With LDA, we obtain for Li and Hf co-doped wurtzite GaN (12.5% and 25% of cation sites, respectively) (fully relaxed, one Ga30Hf12Li6N48 SQS, lowest unconstrained polarization switching pathway found for 48 f.u.) (remark: not checked against measurements) a switching barrier of 67.3 meV per formula unit.

Calculations on polar orthorhombic (Pca21) HfO2 with Gd on 6.25% of the cation sites and compensating vacancies on 1.56% of the O sites ((111) film at +1% biaxial strain, one quasi-random Hf30Gd2O63 cell, uniform polarization reversal with oxygen crossing the cation planes, through Pbcm) with LDA (remark: not checked against measurements) yield a switching barrier of 164.7 meV per formula unit, an energy of the reversed state relative to the start, with the dopants left in place of 0.3 meV per formula unit and a spontaneous polarization (half the charge switched along c) of 67.9 μC/cm².

With HSE06 on r2SCAN+rVV10 geometries, we obtain for Ca/O co-substituted wurtzite Al0.75Sc0.25N (2.08% of cation sites Ca, 2.08% of anion sites O) (fully relaxed, one Al35Sc12CaN47O SQS, lowest unconstrained polarization switching pathway found for 48 f.u.) (remark: not checked against measurements) a switching barrier of 75.0 meV per formula unit.

Calculations on polar Pca2₁ Hf0.5Zr0.5O2 with anion-site N at 3.12% and charge-compensating O vacancies at 1.56% of the O sites (ε = -2% (biaxial), (111) film, Hf16Zr16O61N2 SQS supercell, uniform P reversal, spacer and polar layers trading places) with LDA (remark: not checked against measurements) yield a switching barrier of 60.3 meV per formula unit, an energy of the reversed state relative to the start, with the dopants left in place of 42.6 meV per formula unit and a spontaneous polarization (half the charge switched along c) of 57.1 μC/cm².

With r2SCAN, we obtain for Ca and Si co-doped wurtzite AlN (16.7% and 16.7% of cation sites, respectively) ((0001) film, +2% biaxial strain, one Al32Ca8Si8N48 SQS, lowest-barrier unconstrained switching path found, 48 f.u.) (remark: not checked against measurements) a switching barrier of 65.7 meV per formula unit.

With r2SCAN+rVV10, we obtain for wurtzite AlN with Be on 12.5% of the cation sites and Ge on 12.5% of the cation sites (stress-free, one quasi-random Al36Be6Ge6N48 cell, uniform polarization reversal through the layered hexagonal structure) (remark: not checked against measurements) a switching barrier of 291.7 meV per formula unit, an energy of the reversed state relative to the start, with the dopants left in place of -0.8 meV per formula unit and a spontaneous polarization (half the charge switched along c) of 138.8 μC/cm².

With PBEsol, we obtain for polar o-ZrO2 co-doped on the cation sublattice with Sc (12.5%) and W (6.25%) (zero stress, single Zr26Sc4W2O64 SQS, homogeneous polarization switching via the tetragonal phase) (remark: not checked against measurements) a switching barrier of 25.9 meV per formula unit, an energy of the reversed state relative to the start, with the dopants left in place of 0.0 meV per formula unit and a spontaneous polarization (half the charge switched along c) of 51.4 μC/cm².

Calculations on wurtzite GaN with Ca on 16.7% of the cation sites and Zr on 16.7% of the cation sites ((0001) film at +2% biaxial strain, one quasi-random Ga32Ca8Zr8N48 cell, lowest unconstrained path found for polarization reversal in 48 formula units) with r2SCAN+rVV10 (remark: not checked against measurements) yield a switching barrier of 71.2 meV per formula unit.

Calculations on polar Pca2₁ ZrO2 with anion-site N at 3.12% and charge-compensating O vacancies at 1.56% of the O sites (Zr32O61N2 supercell of a (111) film at 0% biaxial strain, uniform switching path where polar and spacer layers trade places in function) with HSE06 on r2SCAN+rVV10 geometries (remark: not checked against measurements) yield a switching barrier of 49.3 meV per formula unit.

With r2SCAN+rVV10, we obtain for ZrO2 (polar orthorhombic, Pca2_1) with Ca on 3.12% of cation sites and O-site vacancies of which 1.56% of O sites are compensating and 3.12% uncompensated (fully relaxed, one Zr31CaO61 SQS, lowest unconstrained polarization switching pathway found for 32 f.u.) (remark: not checked against measurements; may be too high; a path that begins at a vacancy wasn't tried) a switching barrier of 28.0 meV per formula unit.

With LDA, we obtain for o-Hf0.5Zr0.5O2 (Pca2₁, polar) with 3.12% of O sites vacant and uncompensated ((001) film, -2% biaxial strain, one Hf16Zr16O62 SQS, lowest-barrier unconstrained switching path found, 32 f.u.) (remark: not checked against measurements; a path that begins at a vacancy wasn't tried) a switching barrier of 32.1 meV per formula unit.

Calculations on Ca-doped wurtzite ZnO with Ca on 41.7% of cation sites (cell relaxed to zero stress, single Zn28Ca20O48 SQS, all units switched together via the layered hexagonal phase) with LDA (remark: not checked against measurements) yield a switching barrier of 27.9 meV per formula unit, an energy of the reversed state relative to the start, with the dopants left in place of -7.6 meV per formula unit and a spontaneous polarization (half the charge switched along c) of 57.4 μC/cm².

Calculations on Pca2₁ ZrO2 with 6.25% Al on cation sites and compensating vacancies on 1.56% of O sites, dopants filling adjacent cation planes perpendicular to the b axis in turn (zero stress, Zr30Al2O63 supercell, homogeneous polarization switching via the tetragonal phase) with PBEsol (remark: not checked against measurements) yield a switching barrier of 10.7 meV per formula unit, an energy of the reversed state relative to the start, with the dopants left in place of -0.3 meV per formula unit and a spontaneous polarization (half the charge switched along c) of 39.5 μC/cm².

Calculations on Ca and Nb co-doped wurtzite GaN (8.33% and 4.17% of cation sites, respectively) (cell relaxed to zero stress, single Ga42Ca4Nb2N48 SQS, all units switched together via the layered hexagonal phase) with r2SCAN+rVV10 (remark: not checked against measurements) yield a switching barrier of 373.0 meV per formula unit, an energy of the reversed state relative to the start, with the dopants left in place of 4.6 meV per formula unit and a spontaneous polarization (half the charge switched along c) of 126.6 μC/cm².

With HSE06 on r2SCAN+rVV10 geometries, we obtain for polar o-ZrO2 co-doped on the cation sublattice with Sr (3.12%) and Mo (3.12%) (fully relaxed, one Zr30SrMoO64 SQS, lowest unconstrained polarization switching pathway found for 32 f.u.) (remark: not checked against measurements) a switching barrier of 8.5 meV per formula unit.

Calculations on Na and B co-doped wurtzite ZnO (16.7% and 16.7% of cation sites, respectively) (fully relaxed, one Zn32Na8B8O48 SQS, lowest unconstrained polarization switching pathway found for 48 f.u.) with LDA (remark: not checked against measurements) yield a switching barrier of 52.9 meV per formula unit.